First-principles data

mBEEF predicts that TiMo3Te8 in Cm has a D(E) averaged from about 0.4 eV below to about 0.4 eV above E_F of 0.453 states/eV per atom. DFT (PBEsol) predicts that Sb substituting for Sn (site 1 of 3) in LaV6Sn6 in P6/mmm (1 in 18) has a D(E) averaged from about 0.4 eV below to about 0.4 eV above E_F of 0.682 states/eV per atom. r2SCAN meta-GGA predicts that a Zn dopant on a Ga site in Ba5InGa2 in Fmmm (1/8 substitution) has a D(E) averaged from about 0.4 eV below to about 0.4 eV above E_F of 1.031 states/eV per atom. DFT (PBEsol) predicts that Ti2ZrCoRh2 in I4mm has a D(E) averaged from about 0.4 eV below to about 0.4 eV above E_F of 0.899 states/eV per atom, a spin polarization ratio near the Fermi energy of 2.01 % and an energy of mixing ΔE_mix (reference states: Ti2ZrCo3 and Ti2ZrRh3, both in space group P4/mmm) of 10.96 meV/atom. optPBE-vdW predicts that neutral Ag on the Sn site in Ag4SnSe5 in I4/m (40-atom supercell) has a D(E) averaged from about 0.4 eV below to about 0.4 eV above E_F of 0.462 states/eV per atom. r2SCAN meta-GGA predicts that CrPtPd6 in P4/mmm has a D(E) averaged from about 0.4 eV below to about 0.4 eV above E_F of 1.242 states/eV per atom, a spin polarization ratio near the Fermi energy of 40.07 % and a largest on-site spin moment of 3.438 μ_B. DFT-LDA predicts that a P dopant on a Ge site in GeSi6C in R3m (1/4 substitution) has a D(E) averaged from about 0.4 eV below to about 0.4 eV above E_F of 0.130 states/eV per atom. r2SCAN+SOC predicts that Sn substituting for Ga (4-fold site) in YRh2Ga2 in Cmme (1 in 12) has a D(E) averaged from about 0.4 eV below to about 0.4 eV above E_F of 0.474 states/eV per atom. r2SCAN+rVV10 gives an Al dopant on a Co site in HfCoSi in Pnma (1/8 substitution) a D(E) averaged from about 0.4 eV below to about 0.4 eV above E_F of 0.582 states/eV per atom. DFT-LDA predicts that AgCuSnTe3 in P2_1/m has a D(E) averaged from about 0.4 eV below to about 0.4 eV above E_F of 0.494 states/eV per atom. r2SCAN meta-GGA gives a vanadium dopant on a Cr site in BaCrS3 in P6_3/mmc (1/6 substitution) a D(E) averaged from about 0.4 eV below to about 0.4 eV above E_F of 0.571 states/eV per atom, a spin polarization ratio near the Fermi energy of 55.72 %, a total spin magnetic moment of the cell of 11.26 μ_B and a largest on-site spin moment of 2.373 μ_B. DFT (PBEsol) predicts that TiNbAl2 in P4/mmm has a D(E) averaged from about 0.4 eV below to about 0.4 eV above E_F of 0.617 states/eV per atom. r2SCAN meta-GGA predicts that an As dopant on a Si site in V5Si3 (pentavanadium trisilicide) in P6_3/mcm (1/12 substitution) has a D(E) averaged from about 0.4 eV below to about 0.4 eV above E_F of 0.715 states/eV per atom, a spin polarization ratio near the Fermi energy of 8.47 %, a total spin magnetic moment of the cell of 7.868 μ_B and a largest on-site spin moment of 0.911 μ_B. GAM predicts that Sn substituting for C in Ge6Si3C in I-4m2 (1 in 5) has a D(E) averaged from about 0.4 eV below to about 0.4 eV above E_F of 0.039 states/eV per atom. DFT (PBEsol) gives Hf4Ta3NbN4 in I4mm a D(E) averaged from about 0.4 eV below to about 0.4 eV above E_F of 0.458 states/eV per atom, a G_H of 111.6 GPa, a VRH Young's modulus of 289.1 GPa, an energy of mixing ΔE_mix (reference states: HfNbN and HfTaN, both in space group P4/nmm) of 0.042 meV/atom, a Poisson's ratio ν_H in the Hill approximation of 0.295 and a longitudinal wave speed c_L in a polycrystal of 5.228 km s⁻¹. r2SCAN meta-GGA gives neutral interstitial Ag in La2Ni3AgSi4 in P-4m2 (30-atom supercell) a D(E) averaged from about 0.4 eV below to about 0.4 eV above E_F of 0.420 states/eV per atom. DFT (PBEsol) gives Sn substituting for Al (site 1 of 2) in Al4Hf2ZrC6 in R-3m (1 in 16) a D(E) averaged from about 0.4 eV below to about 0.4 eV above E_F of 0.134 states/eV per atom. DFT-LDA gives MnCoNi2 in P4/mmm a D(E) averaged from about 0.4 eV below to about 0.4 eV above E_F of 1.454 states/eV per atom, a spin polarization ratio near the Fermi energy of 18.44 % and a largest on-site spin moment of 2.395 μ_B. DFT (PBEsol) gives Sc2Co3Ga in R-3m a D(E) averaged from about 0.4 eV below to about 0.4 eV above E_F of 1.263 states/eV per atom. r2SCAN meta-GGA gives a Sc dopant on an Ir site in L10 NbIr (1/16 substitution) a D(E) averaged from about 0.4 eV below to about 0.4 eV above E_F of 0.719 states/eV per atom. r2SCAN meta-GGA gives Sc3ZrO6 in P2_1/m a D(E) averaged from about 0.4 eV below to about 0.4 eV above E_F of 0.093 states/eV per atom, a G_H of 95.45 GPa, a VRH Young's modulus of 247.2 GPa, a Poisson's ratio ν_H in the Hill approximation of 0.295, a longitudinal wave speed c_L in a polycrystal of 8.241 km s⁻¹ and a v_t (polycrystal) of 4.445 km s⁻¹. N12 predicts that LaY2PS2 in P1 has a D(E) averaged from about 0.4 eV below to about 0.4 eV above E_F of 0.450 states/eV per atom. r2SCAN meta-GGA predicts that a neutral Co vacancy in RuCo2Cu in P4/mmm (32-atom supercell) has a D(E) averaged from about 0.4 eV below to about 0.4 eV above E_F of 0.569 states/eV per atom, a spin polarization ratio near the Fermi energy of -23.48 %, a total spin magnetic moment of the cell of 44.47 μ_B and a largest on-site spin moment of 2.159 μ_B. r2SCAN meta-GGA predicts that neutral Al on the P site in Ga4AlN4P in Imm2 (50-atom supercell) has a D(E) averaged from about 0.4 eV below to about 0.4 eV above E_F of 0.080 states/eV per atom. r2SCAN meta-GGA gives a neutral Ti vacancy (site 1 of 2) in TiMoC in R3m (24-atom supercell) a D(E) averaged from about 0.4 eV below to about 0.4 eV above E_F of 0.676 states/eV per atom. r2SCAN meta-GGA predicts that a neutral N interstitial in Ti8N3O in C2/m (36-atom cell) has a D(E) averaged from about 0.4 eV below to about 0.4 eV above E_F of 0.558 states/eV per atom. DFT-LDA predicts that a Fe dopant on a Cr site in La2Cr2C3 in C2/m (1/8 substitution) has a D(E) averaged from about 0.4 eV below to about 0.4 eV above E_F of 0.682 states/eV per atom. r2SCAN meta-GGA predicts that Ti2Ta5 in I4/mmm has a D(E) averaged from about 0.4 eV below to about 0.4 eV above E_F of 1.497 states/eV per atom. DFT (PBEsol) predicts that Nb4Mo2Si3Ge in Amm2 has a D(E) averaged from about 0.4 eV below to about 0.4 eV above E_F of 0.632 states/eV per atom, a G_H of 122.1 GPa, a VRH Young's modulus of 307.8 GPa, a maximum phonon frequency at Γ (simulation cell) of 458.2 cm-1, an energy of mixing ΔE_mix (reference states: Nb2MoSi2 and Nb2MoGe2, both in space group P4/mbm) of 0.555 meV/atom and a Poisson's ratio ν_H in the Hill approximation of 0.260. DFT (PBEsol) predicts that a Ge dopant on a Ga site in Y2Co2Ga in C2/m (1/6 substitution) has a D(E) averaged from about 0.4 eV below to about 0.4 eV above E_F of 1.017 states/eV per atom, a spin polarization ratio near the Fermi energy of -11.11 % and a largest on-site spin moment of 0.442 μ_B. MS0 predicts that Ba5Ga2Al3Sn in P-6m2 has a D(E) averaged from about 0.4 eV below to about 0.4 eV above E_F of 0.425 states/eV per atom. r2SCAN+rVV10 gives Ba3Fe2AlO9 in P-3m1 a D(E) averaged from about 0.4 eV below to about 0.4 eV above E_F of 0.246 states/eV per atom, a spin polarization ratio near the Fermi energy of 30.69 % and a largest on-site spin moment of 3.054 μ_B.